Within ωB97M-V//ωB97X-D3(BJ), the gas-phase dissociation ZrCl3(Me-amd)⁺ → ZrCl2(Me-amd)⁺ + Cl (Me-amd: N,N'-dimethylacetamidinato) (remark: not checked against measurements) is found to have a dissociation energy at 0 K of 2.39 eV.
Within ωB97M-V//ωB97X-D3(BJ), loss of CO from gas-phase Co(CO)3⁺ to form Co(CO)2⁺ (remark: not checked against measurements; unsure, as CCSD(T) disagrees) is found to have a dissociation energy at 0 K of 0.93 eV.
the gas-phase dissociation SiCl2(PMe3)⁻ → SiCl2⁻ + PMe3 was studied in ωB97M-V//ωB97X-D3(BJ) (remark: not checked against measurements), where its dissociation energy at 0 K equals 0.08 eV.
Within ωB97M-V//ωB97X-D3(BJ), the gas-phase dissociation GaMeI⁺ → GaI + CH3⁺ (remark: not checked against measurements) is found to have a dissociation energy at 0 K of 3.94 eV.
bond cleavage in gaseous CClBrI⁻ yielding CBrI⁻ and a neutral Cl atom was studied in ωB97M-V//ωB97X-D3(BJ) (remark: not checked against measurements), where its dissociation energy at 0 K equals 3.26 eV.
the gas-phase dissociation NHtBu⁺ (rearranged) → tBu + NH⁺ (parent molecule: tert-butylaminyl radical) was studied in ωB97M-V//ωB97X-D3(BJ) (remark: not checked against measurements; a ground state's spin is unsure), where its dissociation energy at 0 K equals 11.83 eV.
the gas-phase dissociation CF3CH2CHF2⁻ (rearranged) → CHF2CHCF3⁻ + H (parent molecule: 1,1,1,3,3-pentafluoropropane) was studied in ωB97M-V//ωB97X-D3(BJ) (remark: not checked against measurements; the ion is at best metastable), where its dissociation energy at 0 K equals 1.57 eV.
the gas-phase dissociation GaF3(SMe2)⁺ (in loosely held pieces) → GaF2(SMe2) + F⁺ was studied in ωB97M-V//ωB97X-D3(BJ) (remark: not checked against measurements), where its dissociation energy at 0 K equals 13.35 eV.
I⁻ formation from gas-phase SiFBrI⁻ by neutral loss of SiFBr was studied in ωB97M-V//ωB97X-D3(BJ) (remark: not checked against measurements), where its dissociation energy at 0 K equals 1.34 eV.
the gas-phase dissociation MoCl2(NMe2)⁺ → MoCl(NMe2) + Cl⁺ was studied in ωB97M-V//ωB97X-D3(BJ) (remark: not checked against measurements), where its dissociation energy at 0 K equals 9.59 eV.
the gas-phase dissociation PtHMe3⁺ → PtHMe2⁺ + CH3 was studied in ωB97M-V//ωB97X-D3(BJ) (remark: not checked against measurements), where its dissociation energy at 0 K equals 0.95 eV.
Within ωB97M-V//ωB97X-D3(BJ), the gas-phase dissociation RhF⁻ → Rh + F⁻ (remark: not checked against measurements; a ground state's spin is unsure; an atom's spin-orbit lowering may be too small) is found to have a dissociation energy at 0 K of 1.98 eV.
Within ωB97M-V//ωB97X-D3(BJ), the gas-phase dissociation AlMe(SMe)⁺ → Al(SMe)⁺ + CH3 (remark: not checked against measurements) is found to have a dissociation energy at 0 K of 3.48 eV.
Within ωB97M-V//ωB97X-D3(BJ), the gas-phase dissociation InMe2(OH)⁺ → InMe2⁺ + OH (remark: not checked against measurements) is found to have a dissociation energy at 0 K of 1.14 eV.
Within ωB97M-V//ωB97X-D3(BJ), the gas-phase dissociation WPhF5⁺ (rearranged) → WPhF4⁺ + F (remark: not checked against measurements) is found to have a dissociation energy at 0 K of 2.95 eV.
Within ωB97M-V//ωB97X-D3(BJ), the gas-phase dissociation PCl2(SH)⁻ → PCl2⁻ + SH (remark: not checked against measurements) is found to have a dissociation energy at 0 K of 2.39 eV.
the gas-phase dissociation ZnH(OiPr)⁻ → Zn(OiPr)⁻ + H was studied in ωB97M-V//ωB97X-D3(BJ) (remark: not checked against measurements; the ion is at best metastable), where its dissociation energy at 0 K equals 1.66 eV.
Within ωB97M-V//ωB97X-D3(BJ), the gas-phase unimolecular decomposition of the ZrClI cation to ZrI + Cl⁺ (remark: not checked against measurements; a ground state's spin is unsure) is found to have a dissociation energy at 0 K of 11.20 eV.
the gas-phase dissociation ZrCl2(NEt2)⁻ → ZrCl(NEt2)⁻ + Cl was studied in ωB97M-V//ωB97X-D3(BJ) (remark: not checked against measurements), where its dissociation energy at 0 K equals 5.40 eV.
the gas-phase dissociation SbH2(vinyl)⁺ (rearranged) → SbH(vinyl)⁺ + H was studied in ωB97M-V//ωB97X-D3(BJ) (remark: not checked against measurements), where its dissociation energy at 0 K equals 3.02 eV.
Within ωB97M-V//ωB97X-D3(BJ), the gas-phase dissociation BiMe⁺ → Bi⁺ + CH3 (remark: not checked against measurements; may be wrong, to judge by measurements; an atom's spin-orbit lowering may be too small) is found to have a dissociation energy at 0 K of 1.64 eV.
Within ωB97M-V//ωB97X-D3(BJ), the gas-phase dissociation MoMe6⁺ (in loosely held pieces) → MoMe5 + CH3⁺ (remark: not checked against measurements) is found to have a dissociation energy at 0 K of 5.29 eV.
bond cleavage in gaseous SeF4⁻ yielding SeF3⁻ and a neutral F atom was studied in ωB97M-V//ωB97X-D3(BJ) (remark: not checked against measurements), where its dissociation energy at 0 K equals 2.94 eV.
the gas-phase dissociation SnCl3(OEt)⁻ → SnCl2(OEt)⁻ + Cl was studied in ωB97M-V//ωB97X-D3(BJ) (remark: not checked against measurements), where its dissociation energy at 0 K equals 1.99 eV.
the gas-phase dissociation NiCpF⁻ → NiF⁻ + Cp was studied in ωB97M-V//ωB97X-D3(BJ) (remark: not checked against measurements; the double hybrid and the other functionals disagree; a ground state's spin is unsure; an electronic state is unsure), where its dissociation energy at 0 K equals 3.35 eV.
Within ωB97M-V//ωB97X-D3(BJ), the gas-phase unimolecular decomposition of the OsO2F cation to OsOF + O⁺ (remark: not checked against measurements) is found to have a dissociation energy at 0 K of 9.26 eV.
Within ωB97M-V//ωB97X-D3(BJ), the gas-phase dissociation Rh(OMe)3⁻ → Rh(OMe)2⁻ (rearranged) + OCH3 (remark: not checked against measurements; unsure, as CCSD(T) disagrees) is found to have a dissociation energy at 0 K of 2.33 eV.
Within ωB97M-V//ωB97X-D3(BJ), the fragmentation of gaseous GeFI3⁺ to GeFI2⁺ and a neutral I atom (remark: not checked against measurements) is found to have a dissociation energy at 0 K of 0.89 eV.
the gas-phase dissociation Te(OH)(OiPr)⁻ → Te(OiPr) + OH⁻ was studied in ωB97M-V//ωB97X-D3(BJ) (remark: not checked against measurements), where its dissociation energy at 0 K equals 2.22 eV.
the gas-phase dissociation Si(iBu)Cl3⁻ → Si(iBu)Cl2 + Cl⁻ was studied in ωB97M-V//ωB97X-D3(BJ) (remark: not checked against measurements), where its dissociation energy at 0 K equals 1.55 eV.
Within ωB97M-V//ωB97X-D3(BJ), the gas-phase dissociation SiF3(OMe)⁺ → SiF2(OMe)⁺ + F (remark: not checked against measurements) is found to have a dissociation energy at 0 K of 3.66 eV.
Within ωB97M-V//ωB97X-D3(BJ), the gas-phase dissociation SiCl2(NH2)⁺ → SiCl(NH2)⁺ + Cl (remark: not checked against measurements) is found to have a dissociation energy at 0 K of 4.72 eV.